DFT results

| formula | space group | case | method | remark | result |
|---|---|---|---|---|---|
| a-InGaZnO4 (cooling rate 270 K/ps) | - | Ga atom (bonded to 5 O; 3.63 Å from the defect) at an O vacancy holding one H (charge -1; as H on metal; the missing O was bonded to 1 In and 3 Zn; nearest metals In at 1.6 Å, In at 1.8 Å, Zn at 2.0 Å, Zn at 3.6 Å and In at 3.9 Å) | HSE06 on r2SCAN geometries | such values missed their lab check; a learned potential made the glass; metals trap two of the electrons, and in HSE06 such forms are almost never as stable as charge +1; includes a lasting rearrangement of the glass | ⁷¹Ga QCC (C_Q) 16.7 MHz |
| alpha-quartz SiO2 | P3221 | H interstitial complexed with B substituting for Si, charge 0, C1 symmetry, local vibrational mode: the 5th highest of 7, in a phonon gap | DFT (r2SCAN) | - | KE(O)/KE(mode) for O at 1.37 Å from defect B (lower ratio of 2 such atoms) 0.05; fraction of the mode's kinetic energy on a nearby Si atom (3rd largest contribution among 4 such atoms) 0.05; fraction of the mode's kinetic energy on a nearby Si atom (4th largest contribution among 4 such atoms) 0.02 |